Simulation summary

HfSi(001)/Pd2Si(10-10) interface by r2SCAN+rVV10 → work of separation per unit area 3.21 J m-2, minimum distance across the interface d_min 2.31 Å, contact potential difference (CPD) -0.851 eV
CuAlS2(101)/SrTiO3(110) interface by r2SCAN+rVV10 → work of separation per unit area 1.16 J m-2, minimum distance across the interface d_min 1.79 Å, potential step due to the interface dipole 1.84 eV
monolayer LaOCl stacked on monolayer ZrS2 by r2SCAN+rVV10 with HSE06 band edges → conduction band offset Ec(LaOCl) − Ec(ZrS2) 2.87 eV
monolayer PbI2 stacked on monolayer WSe2 by r2SCAN+rVV10 → interlayer adhesion energy 11.8 meV/Å^2, van der Waals gap 3.66 Å, interface dipole barrier -0.0453 eV